silicon(IV) oxide in C2/m by r2SCAN+U+rVV10 -> shear modulus 27.3 GPa, Young's modulus 64.4 GPa [measured: SiO2 (amorphous): Young's modulus 70 GPa (bulk); SiO2 (amorphous, fused quartz): shear modulus 31 GPa (293 K)]
MgTi₂O₄ in I4₁/a by r2SCAN+U -> gain of a spin spiral over the lowest collinear order 0.0 meV per magnetic atom, share of a twist's cost that competing couplings take away 5 %, angle from collinear of the spiral's nearest spins that turn 0.00 °, twist of the spin spiral 0 ° per nm
HfTi₄Mn₂ in R3̄m by r²SCAN -> bulk modulus 101 GPa
Heusler Rh₂MnGe (211) surface by r²SCAN -> surface energy 1.77 J/m²